[DFT-r2SCAN] AgCuFr2S4Ti [C222], +2% uniaxial strain along [010], other dimensions held: wavenumber of the lowest-lying optical phonon at the Brillouin zone centre (negative if imaginary) = 17.30 cm⁻¹, mean high-frequency relative permittivity = 4.799, directionally averaged long-wavelength refractive index = 2.191
[r2SCAN+D3(BJ)] RuSe2 [C2/m]: wavenumber of the lowest-lying optical phonon at the Brillouin zone centre (negative if imaginary) = 105.7 cm⁻¹
[DFT-PBEsol] Be4CdS2Se3 [Imm2], +3% uniaxial strain along [010]: wavenumber of the lowest-lying optical phonon at the Brillouin zone centre (negative if imaginary) = 50.13 cm⁻¹, mean high-frequency relative permittivity = 6.227, directionally averaged long-wavelength refractive index = 2.495
[PET-OMAD-S (machine-learned potential)] AlSnY6 [P4/mmm]: wavenumber of the lowest-lying optical phonon at the Brillouin zone centre (negative if imaginary) = 89.60 cm⁻¹
[DFT-r2SCAN] MgO [P3m1]: wavenumber of the lowest-lying optical phonon at the Brillouin zone centre (negative if imaginary) = 87.97 cm⁻¹
[r2SCAN+D3(BJ)] Br5H2In [P1], on the lattice of H2GaBr5: wavenumber of the lowest-lying optical phonon at the Brillouin zone centre (negative if imaginary) = 33.01 cm⁻¹
[SevenNet-0 (machine-learned potential)] O4Sc5Y3 [C2]: wavenumber of the lowest-lying optical phonon at the Brillouin zone centre (negative if imaginary) = -39.11 cm⁻¹
[MACE-MPA-0 (machine-learned potential)] BiCs3O9Ta2 [P-3m1]: wavenumber of the lowest-lying optical phonon at the Brillouin zone centre (negative if imaginary) = -61.27 cm⁻¹
[DFT-HSE06] BiO6ScSr2 [R-3]: wavenumber of the lowest-lying optical phonon at the Brillouin zone centre (negative if imaginary) = -31.13 cm⁻¹
[vdW-DF2] F6Li2Ti [Fm-3m]: wavenumber of the lowest-lying optical phonon at the Brillouin zone centre (negative if imaginary) = -220.8 cm⁻¹, onset energy of strong light absorption (abs. coeff. 10/μm) = 4.739 eV, reflectivity at 589 nm = 6.370 %, refractive index at a wavelength of 589 nm = 1.675, k (589 nm) = 0.000, refractive index at a wavelength of 193 nm = 1.263
[DFT (LDA)] SnZr2 [I4/mcm]: wavenumber of the lowest-lying optical phonon at the Brillouin zone centre (negative if imaginary) = 74.01 cm⁻¹
[DFT-PBEsol] MgLuCu3Ag [R3m]: wavenumber of the lowest-lying optical phonon at the Brillouin zone centre (negative if imaginary) = 84.37 cm⁻¹